When a Ga atom (bonded to 5 O at 1.83 to 2.07 Å) in a-GaZnO (Ga:Zn = 5:1) (pristine, quenched model 1) is calculated with LAK on r²SCAN geometries (remark: such values missed their lab check; a learned potential made the glass), the C_Q(⁷¹Ga) is -24.5 MHz. When a Ga atom (bonded to 4 O; 3.18 Å from the defect) at interstitial H (charge -1; as H on metal; nearest metals Zn at 1.6 Å, Zn at 2.0 Å, Zn at 2.6 Å, Ga at 3.1 Å and Ga at 3.2 Å) in a-InGaZnO4 at a low density of 5.53 g/cm³ is calculated with HSE06 on r²SCAN geometries (remark: such values missed their lab check; a learned potential made the glass; usually not the lowest form at this charge), the C_Q(⁷¹Ga) is 19.2 MHz. When a Ga atom (bonded to 5 O; 3.90 Å from the defect) at an O vacancy (charge +2; the missing O was bonded to 1 In and 2 Ga; nearest metals In at 2.2 Å, Ga at 2.2 Å, Ga at 2.3 Å, In at 3.4 Å and Zn at 3.4 Å) in amorphous In-Ga-Zn-O (In:Ga:Zn = 2:3:1) is calculated with r²SCAN (remark: such values missed their lab check; a learned potential made the glass), the C_Q(⁷¹Ga) is 19.6 MHz and the quadrupolar asymmetry parameter ηQ is 0.19. We ran r²SCAN on a Ga atom (bonded to 4 O at 1.80 to 1.89 Å) in amorphous In-Ga-Zn oxide (In:Ga:Zn = 2:2:1) (defect-free, quenched sample 3) (remark: such values missed their lab check; a learned potential made the glass) and found that its C_Q(⁷¹Ga) is 19.9 MHz and its quadrupolar asymmetry parameter ηQ is 0.54.